First-principles data

- AuLaAs2 [P4/nmm]: r2SCAN mean atoms-in-molecules (AIM) basin volume for La 21.2 Å3, mean atoms-in-molecules (AIM) basin volume for Au 20.1 Å3, mean atoms-in-molecules (AIM) basin volume for As 24.5 Å3
- Be2MgF6 [C2/c]: r2SCAN mean atoms-in-molecules (AIM) basin volume for Mg 4.5 Å3, mean atoms-in-molecules (AIM) basin volume for Be 1.3 Å3, mean atoms-in-molecules (AIM) basin volume for F 14.8 Å3
- orthorhombic FeHoO3: r²SCAN+U mean atoms-in-molecules (AIM) basin volume for Ho 12.6 Å3, mean atoms-in-molecules (AIM) basin volume for Fe 7.3 Å3, mean atoms-in-molecules (AIM) basin volume for O 12.0 Å3
- Rb3Cu2F7 [I4/mmm]: r²SCAN+U mean atoms-in-molecules (AIM) basin volume for Rb 23.6 Å3, mean atoms-in-molecules (AIM) basin volume for Cu 8.7 Å3, mean atoms-in-molecules (AIM) basin volume for F 13.8 Å3
- LaPuO5 [C2/c]: r²SCAN+U mean atoms-in-molecules (AIM) basin volume for La 19.2 Å3, mean atoms-in-molecules (AIM) basin volume for Pu 13.3 Å3, mean atoms-in-molecules (AIM) basin volume for O 17.0 Å3
- Al3NbZr4 [P4/mmm]: r2SCAN mean atoms-in-molecules (AIM) basin volume for Zr 17.5 Å3, mean atoms-in-molecules (AIM) basin volume for Nb 22.5 Å3, mean atoms-in-molecules (AIM) basin volume for Al 21.3 Å3
- InSb: r²SCAN+rVV10 mean atoms-in-molecules (AIM) basin volume for In 27.6 Å3, mean atoms-in-molecules (AIM) basin volume for Sb 41.8 Å3
- UCr2Tl2Se6 [C2/m]: r²SCAN+rVV10 mean atoms-in-molecules (AIM) basin volume for Tl 31.0 Å3, mean atoms-in-molecules (AIM) basin volume for Cr 11.0 Å3, mean atoms-in-molecules (AIM) basin volume for U 20.2 Å3, mean atoms-in-molecules (AIM) basin volume for Se 30.4 Å3
- Co3Sn5Sb [P2/m]: r2SCAN mean atoms-in-molecules (AIM) basin volume for Co 14.8 Å3, mean atoms-in-molecules (AIM) basin volume for Sn 24.4 Å3, mean atoms-in-molecules (AIM) basin volume for Sb 26.1 Å3
- Ba2Pt4In3 [Cmce]: r2SCAN mean atoms-in-molecules (AIM) basin volume for Ba 23.9 Å3, mean atoms-in-molecules (AIM) basin volume for Pt 25.3 Å3, mean atoms-in-molecules (AIM) basin volume for In 19.0 Å3
- Nb4PTe4 [Pbam]: r²SCAN+rVV10 mean atoms-in-molecules (AIM) basin volume for Nb 14.9 Å3, mean atoms-in-molecules (AIM) basin volume for P 14.7 Å3, mean atoms-in-molecules (AIM) basin volume for Te 40.0 Å3
- Ga2AuCuY [P4/nmm]: r2SCAN mean atoms-in-molecules (AIM) basin volume for Y 16.3 Å3, mean atoms-in-molecules (AIM) basin volume for Cu 17.1 Å3, mean atoms-in-molecules (AIM) basin volume for Au 22.8 Å3, mean atoms-in-molecules (AIM) basin volume for Ga 17.0 Å3
- CsKOHI [P2_1/m]: r²SCAN+rVV10 mean atoms-in-molecules (AIM) basin volume for Cs 40.1 Å3, mean atoms-in-molecules (AIM) basin volume for K 21.4 Å3, mean atoms-in-molecules (AIM) basin volume for O 20.9 Å3, mean atoms-in-molecules (AIM) basin volume for H 4.1 Å3, mean atoms-in-molecules (AIM) basin volume for I 58.1 Å3
- V2Ru2SbAs [Pm]: r2SCAN mean atoms-in-molecules (AIM) basin volume for V 11.1 Å3, mean atoms-in-molecules (AIM) basin volume for Ru 19.1 Å3, mean atoms-in-molecules (AIM) basin volume for Sb 22.0 Å3, mean atoms-in-molecules (AIM) basin volume for As 19.2 Å3
- MgFe4Sn6 [I-42m]: r2SCAN mean atoms-in-molecules (AIM) basin volume for Mg 8.0 Å3, mean atoms-in-molecules (AIM) basin volume for Fe 14.3 Å3, mean atoms-in-molecules (AIM) basin volume for Sn 25.5 Å3
- GaYSr2Te5 [Cmc2_1]: r²SCAN+rVV10 mean atoms-in-molecules (AIM) basin volume for Sr 20.7 Å3, mean atoms-in-molecules (AIM) basin volume for Y 16.4 Å3, mean atoms-in-molecules (AIM) basin volume for Ga 17.6 Å3, mean atoms-in-molecules (AIM) basin volume for Te 44.3 Å3
- Al6Pt5Sr3 [Pmmn]: r2SCAN mean atoms-in-molecules (AIM) basin volume for Sr 18.3 Å3, mean atoms-in-molecules (AIM) basin volume for Pt 35.9 Å3, mean atoms-in-molecules (AIM) basin volume for Al 9.1 Å3
- Pd4La2SrAs4 [Pmmm]: r2SCAN mean atoms-in-molecules (AIM) basin volume for Sr 18.2 Å3, mean atoms-in-molecules (AIM) basin volume for La 21.8 Å3, mean atoms-in-molecules (AIM) basin volume for Pd 20.7 Å3, mean atoms-in-molecules (AIM) basin volume for As 22.3 Å3
- CaSbS2I [C2/m]: r²SCAN+rVV10 mean atoms-in-molecules (AIM) basin volume for Ca 13.8 Å3, mean atoms-in-molecules (AIM) basin volume for Sb 23.0 Å3, mean atoms-in-molecules (AIM) basin volume for S 29.7 Å3, mean atoms-in-molecules (AIM) basin volume for I 45.4 Å3
- Sr5Al5Sn [P-6m2]: r2SCAN mean atoms-in-molecules (AIM) basin volume for Sr 22.3 Å3, mean atoms-in-molecules (AIM) basin volume for Al 28.9 Å3, mean atoms-in-molecules (AIM) basin volume for Sn 62.0 Å3
- Ru6NiV5 [Immm]: r2SCAN mean atoms-in-molecules (AIM) basin volume for V 9.1 Å3, mean atoms-in-molecules (AIM) basin volume for Ni 11.3 Å3, mean atoms-in-molecules (AIM) basin volume for Ru 16.9 Å3
- SnAg3La4 [I4/mmm]: r2SCAN mean atoms-in-molecules (AIM) basin volume for La 25.2 Å3, mean atoms-in-molecules (AIM) basin volume for Ag 30.5 Å3, mean atoms-in-molecules (AIM) basin volume for Sn 37.3 Å3
- Bi4Sn4Ba3 [Immm]: r²SCAN+rVV10 mean atoms-in-molecules (AIM) basin volume for Ba 31.2 Å3, mean atoms-in-molecules (AIM) basin volume for Sn 34.7 Å3, mean atoms-in-molecules (AIM) basin volume for Bi 41.7 Å3
- C26H32N6NiO8 [P-1]: r²SCAN+rVV10 mean atoms-in-molecules (AIM) basin volume for N 10.6 Å3, mean atoms-in-molecules (AIM) basin volume for H 5.0 Å3, mean atoms-in-molecules (AIM) basin volume for Ni 9.1 Å3, mean atoms-in-molecules (AIM) basin volume for C 10.3 Å3, mean atoms-in-molecules (AIM) basin volume for O 15.3 Å3
- Sn5Sr3 [Cmcm]: r2SCAN mean atoms-in-molecules (AIM) basin volume for Sr 21.4 Å3, mean atoms-in-molecules (AIM) basin volume for Sn 38.0 Å3
- double perovskite ReMnCa2O6 [P2_1/c]: r²SCAN+U mean atoms-in-molecules (AIM) basin volume for Ca 11.4 Å3, mean atoms-in-molecules (AIM) basin volume for Mn 9.3 Å3, mean atoms-in-molecules (AIM) basin volume for Re 9.3 Å3, mean atoms-in-molecules (AIM) basin volume for O 12.9 Å3
- TiUBa2S6 [C2/m]: r²SCAN+rVV10 mean atoms-in-molecules (AIM) basin volume for Ba 26.8 Å3, mean atoms-in-molecules (AIM) basin volume for U 18.0 Å3, mean atoms-in-molecules (AIM) basin volume for Ti 9.2 Å3, mean atoms-in-molecules (AIM) basin volume for S 27.7 Å3
- Pd6PtZn2 [P42/mnm]: r2SCAN mean atoms-in-molecules (AIM) basin volume for Pd 15.4 Å3, mean atoms-in-molecules (AIM) basin volume for Pt 17.5 Å3, mean atoms-in-molecules (AIM) basin volume for Zn 10.9 Å3
- AmAlSrO4 [I4mm]: r2SCAN mean atoms-in-molecules (AIM) basin volume for Sr 15.0 Å3, mean atoms-in-molecules (AIM) basin volume for Al 3.1 Å3, mean atoms-in-molecules (AIM) basin volume for Am 17.3 Å3, mean atoms-in-molecules (AIM) basin volume for O 12.6 Å3
- Sc5PS4 [Immm]: r2SCAN mean atoms-in-molecules (AIM) basin volume for Sc 10.7 Å3, mean atoms-in-molecules (AIM) basin volume for P 26.5 Å3, mean atoms-in-molecules (AIM) basin volume for S 24.8 Å3
- Nb2CuBa3O9 [C2/m]: r²SCAN+U mean atoms-in-molecules (AIM) basin volume for Ba 21.5 Å3, mean atoms-in-molecules (AIM) basin volume for Cu 9.2 Å3, mean atoms-in-molecules (AIM) basin volume for Nb 8.9 Å3, mean atoms-in-molecules (AIM) basin volume for O 12.8 Å3
- Ta2RaK2O7 [I4/mmm]: r2SCAN mean atoms-in-molecules (AIM) basin volume for K 19.2 Å3, mean atoms-in-molecules (AIM) basin volume for Ra 22.6 Å3, mean atoms-in-molecules (AIM) basin volume for Ta 9.2 Å3, mean atoms-in-molecules (AIM) basin volume for O 14.3 Å3